Relaxed structures from a DFT study of Si on P's site at the P core of the Lomer edge dislocation in InP (F-43m)

They can include metastable forms and reference structures, such as a clean host or a free molecule. Learned potentials proposed many of the starting structures, and made any amorphous part.

The defect in the dipole's cell (In280P279Si, charge -1), relaxed in r2SCAN:
560
Lattice="20.6708 -20.9767 -2.0937 20.6722 20.9767 2.0832 0 0 16.707" pbc="T T T"
In 20.701 -18.763 -0.006
P 22.861 -17.258 -0.006
P 18.731 -17.204 -0.006
In 21.265 -12.772 -0.006
In 25.398 -12.804 -0.007
In 17.208 -12.647 -0.005
In 13.132 -12.448 -0.004
P 27.554 -11.35 -0.007
P 23.349 -11.261 -0.006
P 19.284 -11.201 -0.005
P 11.022 -11.094 -0.003
P 15.232 -11.096 -0.004
In 8.95 -6.916 -0.003
In 13.093 -6.916 -0.004
In 17.189 -6.832 -0.005
In 21.203 -6.74 -0.006
In 25.362 -6.734 -0.008
In 29.59 -6.655 -0.013
In 33.801 -6.645 -0.011
P 11.022 -5.535 -0.003
P 6.932 -5.434 -0.003
P 15.112 -5.434 -0.004
P 19.126 -5.227 -0.005
P 23.238 -5.225 -0.006
P 27.416 -5.178 -0.006
P 35.985 -5.202 -0.013
P 31.679 -5.074 -0.002
In 9.652 -1.225 -0.003
In 12.39 -1.225 -0.003
In 1.565 -0.765 0
In 5.723 -0.846 -0.002
In 16.318 -0.846 -0.005
In 20.476 -0.766 -0.005
In 24.69 -0.733 -0.005
In 34.415 -0.653 0.007
In 38.688 -0.736 0.001
In 28.979 -0.649 0.003
P 20.23 -20.208 2.082
In 23.124 -15.784 2.082
In 19.005 -15.741 2.082
P 25.281 -14.312 2.082
P 21.114 -14.246 2.083
P 17.117 -14.08 2.083
In 19.298 -9.754 2.083
In 23.367 -9.758 2.082
In 27.552 -9.797 2.081
In 11.022 -9.69 2.085
In 15.219 -9.693 2.083
P 8.921 -8.322 2.086
P 13.122 -8.322 2.085
P 17.273 -8.253 2.084
P 25.453 -8.256 2.081
P 21.315 -8.219 2.083
P 29.62 -8.21 2.081
In 11.023 -4.127 2.085
In 7.064 -4.016 2.086
In 14.98 -4.016 2.084
In 18.896 -3.764 2.083
In 23.012 -3.737 2.082
In 27.259 -3.657 2.081
In 36.084 -3.66 2.077
In 31.739 -3.477 2.079
P 9.073 -2.577 2.085
P 12.972 -2.576 2.085
P 5.258 -2.279 2.087
P 16.787 -2.278 2.084
P 20.877 -2.22 2.083
P 25.037 -2.206 2.082
P 38.345 -2.22 2.078
P 29.347 -2.128 2.081
Si 34.015 -2.116 2.078
In 8.505 2.008 2.086
In 13.538 2.008 2.085
In 4.211 2.182 2.088
In 17.832 2.182 2.083
In 22.013 2.214 2.083
In 37.286 2.248 2.078
In 26.107 2.251 2.082
In 33.468 2.745 2.081
In 29.921 2.765 2.08
P 11.023 3.207 2.086
P 6.46 3.611 2.087
P 15.584 3.61 2.085
P 19.855 3.716 2.083
P 23.987 3.767 2.082
P 27.81 4.075 2.081
P 35.574 4.069 2.079
P 31.7 4.476 2.08
In 8.946 8.01 2.086
In 13.1 8.01 2.085
In 17.318 8.172 2.084
In 21.454 8.2 2.083
In 25.508 8.331 2.081
In 29.584 8.531 2.081
P 11.023 9.605 2.086
P 15.161 9.626 2.085
P 19.37 9.709 2.083
P 23.433 9.774 2.082
P 27.483 9.88 2.081
In 25.525 14.145 2.081
In 17.358 14.228 2.076
In 21.511 14.236 2.082
P 19.477 15.747 2.085
P 23.589 15.748 2.083
In 34.416 -0.655 4.148
In 20.701 -18.763 4.168
P 22.861 -17.259 4.17
P 18.736 -17.199 4.175
In 21.264 -12.772 4.171
In 25.397 -12.804 4.17
In 17.208 -12.646 4.171
In 13.132 -12.446 4.172
P 27.554 -11.35 4.17
P 23.349 -11.261 4.171
P 19.284 -11.201 4.172
P 11.022 -11.093 4.173
P 15.233 -11.095 4.172
In 8.95 -6.915 4.174
In 13.093 -6.915 4.172
In 17.19 -6.831 4.172
In 21.203 -6.739 4.171
In 25.362 -6.734 4.17
In 29.59 -6.654 4.175
In 33.801 -6.644 4.171
P 11.021 -5.535 4.173
P 6.931 -5.434 4.174
P 15.112 -5.433 4.173
P 19.126 -5.227 4.171
P 23.238 -5.225 4.17
P 27.416 -5.178 4.168
P 35.984 -5.2 4.171
P 31.679 -5.074 4.162
In 9.652 -1.226 4.174
In 12.39 -1.225 4.174
In 1.565 -0.765 4.175
In 5.723 -0.846 4.175
In 16.318 -0.846 4.172
In 20.476 -0.765 4.172
In 24.69 -0.733 4.17
In 38.687 -0.736 4.155
In 28.979 -0.65 4.159
P 7.936 0.617 4.175
P 14.107 0.617 4.173
P 3.754 0.737 4.176
P 18.289 0.737 4.172
P 22.484 0.768 4.171
P 26.702 0.831 4.17
P 36.694 0.848 4.179
P 30.577 1.388 4.173
P 32.81 1.393 4.188
In 11.023 4.804 4.174
In 6.655 5.104 4.175
In 15.39 5.103 4.173
In 19.592 5.192 4.172
In 23.715 5.233 4.171
In 27.698 5.508 4.169
In 35.69 5.503 4.166
In 31.695 5.827 4.168
P 8.921 6.442 4.175
P 13.124 6.442 4.174
P 17.435 6.663 4.173
P 21.606 6.724 4.171
P 25.598 6.897 4.17
P 29.589 7.139 4.169
P 33.8 7.138 4.168
In 11.025 11.173 4.174
In 15.165 11.183 4.173
In 19.351 11.213 4.172
In 23.418 11.222 4.17
In 27.497 11.285 4.169
P 17.267 12.713 4.173
P 25.443 12.723 4.169
P 13.094 12.77 4.174
P 21.401 12.755 4.171
In 19.7 17.242 4.172
In 23.821 17.213 4.171
P 21.842 18.756 4.171
In 36.107 -3.667 6.245
In 31.716 -3.519 6.247
P 20.224 -20.208 6.258
In 23.123 -15.785 6.259
In 19.005 -15.738 6.262
P 25.28 -14.313 6.259
P 21.114 -14.245 6.261
P 17.12 -14.075 6.262
In 19.298 -9.753 6.26
In 23.367 -9.758 6.259
In 27.55 -9.801 6.26
In 11.021 -9.688 6.261
In 15.219 -9.691 6.26
P 8.921 -8.321 6.262
P 13.122 -8.321 6.261
P 17.274 -8.252 6.26
P 25.454 -8.256 6.259
P 21.316 -8.218 6.259
P 29.618 -8.216 6.261
In 11.021 -4.127 6.262
In 7.061 -4.016 6.263
In 14.98 -4.016 6.262
In 18.899 -3.764 6.26
In 23.021 -3.737 6.258
In 27.275 -3.66 6.254
P 9.07 -2.578 6.262
P 12.972 -2.577 6.262
P 5.252 -2.28 6.263
P 16.789 -2.279 6.26
P 20.883 -2.221 6.259
P 25.051 -2.207 6.258
P 38.33 -2.208 6.25
P 29.374 -2.116 6.254
P 34.022 -2.104 6.274
In 8.504 2.007 6.263
In 13.538 2.008 6.261
In 4.211 2.181 6.264
In 17.832 2.181 6.26
In 22.013 2.214 6.259
In 26.106 2.251 6.257
In 37.294 2.259 6.25
In 29.917 2.765 6.257
In 33.468 2.775 6.257
P 11.022 3.207 6.262
P 6.46 3.611 6.263
P 15.585 3.61 6.261
P 19.855 3.716 6.26
P 23.987 3.767 6.259
P 27.808 4.077 6.26
P 35.581 4.079 6.261
P 31.687 4.487 6.265
In 8.946 8.01 6.263
In 13.101 8.01 6.262
In 17.318 8.172 6.261
In 21.454 8.2 6.26
In 25.508 8.331 6.258
In 29.584 8.532 6.256
P 11.022 9.605 6.262
P 15.161 9.626 6.261
P 19.37 9.709 6.261
P 23.432 9.774 6.259
P 27.483 9.881 6.257
In 25.525 14.146 6.258
In 17.357 14.229 6.269
In 21.511 14.236 6.26
P 19.477 15.747 6.259
P 23.588 15.748 6.258
In 20.697 -18.765 8.348
P 22.857 -17.26 8.347
P 18.728 -17.205 8.348
In 21.266 -12.77 8.348
In 25.397 -12.805 8.348
In 17.209 -12.642 8.349
In 13.132 -12.44 8.35
P 27.554 -11.353 8.348
P 23.35 -11.26 8.347
P 19.286 -11.198 8.349
P 15.234 -11.092 8.349
In 13.093 -6.915 8.35
In 17.19 -6.831 8.349
In 21.205 -6.739 8.348
In 25.364 -6.734 8.346
In 29.589 -6.655 8.345
In 33.805 -6.656 8.345
P 19.128 -5.227 8.348
P 23.241 -5.224 8.347
P 27.421 -5.175 8.345
P 35.969 -5.179 8.343
P 31.695 -5.066 8.345
In 16.319 -0.847 8.349
In 20.479 -0.766 8.348
In 24.693 -0.735 8.346
In 34.416 -0.65 8.349
In 38.689 -0.737 8.338
In 28.979 -0.649 8.341
P 14.108 0.616 8.349
P 18.291 0.735 8.348
P 22.487 0.767 8.347
P 26.705 0.829 8.346
P 36.685 0.837 8.342
P 30.579 1.383 8.346
P 32.814 1.384 8.345
In 15.39 5.102 8.35
In 19.592 5.191 8.348
In 23.715 5.232 8.348
In 27.697 5.511 8.347
In 35.691 5.512 8.345
In 31.691 5.838 8.35
P 17.435 6.662 8.349
P 21.606 6.724 8.348
P 25.597 6.898 8.347
P 29.584 7.146 8.348
P 33.799 7.144 8.346
In 23.418 11.222 8.347
In 27.496 11.287 8.345
P 25.441 12.725 8.346
P 21.4 12.755 8.348
In 19.688 17.238 8.344
In 23.812 17.213 8.347
P 21.829 18.755 8.346
P 11.021 -11.089 8.35
In 8.948 -6.915 8.351
P 11.021 -5.535 8.351
P 6.93 -5.434 8.351
P 15.112 -5.433 8.35
In 9.65 -1.226 8.35
In 12.39 -1.225 8.351
In 1.56 -0.767 8.351
In 5.72 -0.847 8.352
P 7.933 0.616 8.351
P 3.749 0.736 8.352
In 11.023 4.803 8.351
In 6.654 5.103 8.352
P 8.921 6.441 8.351
P 13.124 6.441 8.35
In 11.024 11.167 8.353
In 15.166 11.177 8.351
In 19.354 11.209 8.352
P 17.269 12.706 8.356
P 13.093 12.764 8.351
P 20.224 -20.208 10.438
In 23.123 -15.786 10.435
In 19.005 -15.738 10.433
P 25.28 -14.314 10.435
P 21.114 -14.246 10.434
P 17.12 -14.075 10.436
In 19.299 -9.753 10.438
In 23.368 -9.757 10.436
In 27.552 -9.799 10.435
In 11.021 -9.688 10.44
In 15.219 -9.69 10.439
P 8.92 -8.321 10.44
P 13.122 -8.321 10.439
P 17.274 -8.252 10.438
P 25.456 -8.255 10.435
P 21.317 -8.218 10.437
P 29.623 -8.21 10.434
In 11.021 -4.127 10.439
In 7.06 -4.015 10.44
In 14.98 -4.016 10.438
In 18.9 -3.764 10.437
In 23.021 -3.738 10.436
In 27.272 -3.662 10.435
In 36.117 -3.667 10.433
In 31.702 -3.516 10.434
P 9.07 -2.577 10.439
P 12.972 -2.577 10.439
P 5.251 -2.28 10.44
P 16.79 -2.279 10.437
P 20.884 -2.221 10.436
P 25.052 -2.206 10.435
P 38.332 -2.206 10.432
P 29.371 -2.114 10.435
P 34.021 -2.115 10.433
In 8.502 2.006 10.439
In 13.539 2.007 10.438
In 4.207 2.18 10.441
In 17.834 2.18 10.436
In 22.015 2.212 10.436
In 26.109 2.249 10.435
In 37.282 2.251 10.431
In 29.92 2.762 10.434
In 33.471 2.764 10.433
P 11.021 3.205 10.438
P 6.457 3.61 10.44
P 15.585 3.608 10.437
P 19.857 3.715 10.436
P 23.99 3.765 10.435
P 27.811 4.075 10.434
P 35.578 4.078 10.433
P 31.693 4.479 10.433
In 8.945 8.007 10.44
In 13.1 8.007 10.44
In 17.319 8.17 10.438
In 21.455 8.199 10.438
In 25.507 8.333 10.435
In 29.581 8.54 10.434
P 11.022 9.601 10.44
P 15.161 9.622 10.439
P 19.371 9.706 10.44
P 23.431 9.775 10.436
P 27.479 9.886 10.435
In 25.523 14.146 10.435
In 17.353 14.238 10.437
In 21.508 14.237 10.436
P 23.585 15.749 10.436
P 19.473 15.751 10.436
In 20.701 -18.764 12.527
P 22.86 -17.259 12.524
P 18.736 -17.198 12.521
In 21.264 -12.772 12.524
In 25.397 -12.805 12.523
In 17.208 -12.646 12.527
In 13.132 -12.446 12.527
P 27.554 -11.353 12.521
P 23.349 -11.261 12.523
P 19.284 -11.201 12.525
P 11.022 -11.093 12.527
P 15.233 -11.095 12.526
In 8.949 -6.915 12.529
In 13.093 -6.915 12.527
In 17.191 -6.831 12.527
In 21.205 -6.739 12.525
In 25.364 -6.734 12.524
In 29.589 -6.655 12.524
In 33.805 -6.656 12.523
P 11.021 -5.535 12.528
P 6.93 -5.433 12.528
P 15.112 -5.433 12.527
P 19.128 -5.227 12.525
P 23.241 -5.224 12.525
P 27.421 -5.175 12.524
P 35.969 -5.179 12.523
P 31.695 -5.066 12.523
In 9.65 -1.225 12.527
In 12.39 -1.225 12.527
In 1.559 -0.767 12.531
In 5.719 -0.847 12.529
In 16.32 -0.846 12.526
In 20.479 -0.766 12.525
In 24.693 -0.735 12.525
In 38.689 -0.737 12.526
In 28.979 -0.649 12.528
In 34.417 -0.649 12.515
P 7.933 0.616 12.528
P 14.108 0.616 12.526
P 3.749 0.736 12.53
P 18.291 0.736 12.525
P 22.487 0.767 12.525
P 26.705 0.829 12.525
P 36.685 0.838 12.521
P 30.58 1.383 12.521
P 32.814 1.385 12.521
In 11.022 4.801 12.527
In 6.653 5.102 12.528
In 15.391 5.101 12.526
In 19.593 5.19 12.525
In 23.716 5.231 12.524
In 27.697 5.51 12.522
In 35.691 5.513 12.52
In 31.691 5.838 12.517
P 8.92 6.439 12.528
P 13.124 6.438 12.527
P 17.435 6.66 12.526
P 21.607 6.721 12.524
P 25.597 6.898 12.522
P 29.584 7.146 12.52
P 33.799 7.144 12.519
In 11.024 11.166 12.528
In 15.167 11.175 12.527
In 19.35 11.214 12.525
In 23.416 11.223 12.524
In 27.495 11.287 12.525
P 17.263 12.716 12.526
P 25.44 12.725 12.524
P 13.095 12.764 12.527
P 21.398 12.757 12.525
In 19.69 17.237 12.525
In 23.811 17.213 12.524
P 21.828 18.756 12.524
P 20.23 -20.208 14.614
In 23.124 -15.785 14.613
In 19.005 -15.74 14.614
P 25.281 -14.312 14.612
P 21.114 -14.246 14.613
P 17.117 -14.079 14.614
In 19.298 -9.755 14.614
In 23.366 -9.759 14.612
In 27.55 -9.801 14.609
In 11.022 -9.69 14.616
In 15.219 -9.693 14.615
P 8.921 -8.322 14.616
P 13.122 -8.322 14.615
P 17.273 -8.253 14.614
P 25.453 -8.257 14.611
P 21.315 -8.219 14.613
P 29.618 -8.216 14.608
In 11.021 -4.126 14.616
In 7.061 -4.015 14.616
In 14.981 -4.016 14.615
In 18.899 -3.763 14.614
In 23.021 -3.737 14.614
In 27.275 -3.66 14.616
In 36.107 -3.666 14.621
In 31.716 -3.519 14.62
P 9.07 -2.577 14.616
P 12.972 -2.577 14.615
P 5.252 -2.28 14.618
P 16.79 -2.279 14.614
P 20.883 -2.22 14.614
P 25.051 -2.207 14.613
P 38.33 -2.208 14.613
P 29.374 -2.116 14.615
P 34.022 -2.103 14.59
In 8.504 2.007 14.617
In 13.538 2.007 14.615
In 4.211 2.181 14.618
In 17.833 2.181 14.614
In 22.014 2.213 14.613
In 26.107 2.251 14.614
In 37.294 2.26 14.613
In 29.917 2.765 14.61
In 33.468 2.777 14.608
P 11.022 3.206 14.616
P 6.459 3.61 14.617
P 15.585 3.609 14.615
P 19.855 3.715 14.614
P 23.988 3.766 14.613
P 27.808 4.077 14.609
P 35.582 4.08 14.605
P 31.687 4.487 14.602
In 8.945 8.007 14.616
In 13.1 8.007 14.615
In 17.319 8.17 14.614
In 21.456 8.198 14.612
In 25.508 8.331 14.611
In 29.584 8.532 14.612
P 11.022 9.601 14.615
P 15.162 9.622 14.614
P 19.371 9.706 14.611
P 23.432 9.774 14.612
P 27.483 9.881 14.612
In 25.523 14.147 14.612
In 17.353 14.238 14.615
In 21.508 14.236 14.614
P 23.585 15.749 14.613
P 19.473 15.751 14.615
P 7.936 0.617 16.705
P 14.107 0.617 16.703
P 3.754 0.737 16.706
P 18.289 0.736 16.702
P 22.484 0.768 16.701
P 26.702 0.831 16.701
P 36.695 0.848 16.683
P 30.578 1.388 16.694
P 32.81 1.396 16.678
In 11.023 4.803 16.704
In 6.654 5.103 16.705
In 15.39 5.102 16.703
In 19.592 5.191 16.702
In 23.715 5.232 16.701
In 27.698 5.508 16.699
In 35.69 5.503 16.7
In 31.695 5.827 16.699
P 8.921 6.442 16.705
P 13.124 6.441 16.704
P 17.435 6.662 16.703
P 21.606 6.724 16.701
P 25.598 6.897 16.7
P 29.589 7.139 16.7
P 33.8 7.138 16.697
In 11.024 11.168 16.703
In 15.166 11.177 16.702
In 19.354 11.209 16.698
In 23.418 11.222 16.7
In 27.497 11.285 16.7
P 17.269 12.706 16.696
P 25.443 12.724 16.7
P 13.094 12.764 16.704
P 21.401 12.754 16.701
In 19.688 17.238 16.706
In 23.812 17.213 16.702
P 21.829 18.755 16.703
